YTa2Al4 (I4/mmm)
functional: r²SCAN
ρ: 7.23 g/cm3
decomposition energy (negative if stable): 6 meV atom⁻¹
E_coh: 5.34 eV atom⁻¹
electronic DOS g(E_F): 0.38 per eV per atom

ZrPtSn (F-43m)
functional: optB86b-vdW
ρ: 10.40 g/cm3
decomposition energy (negative if stable): -177 meV atom⁻¹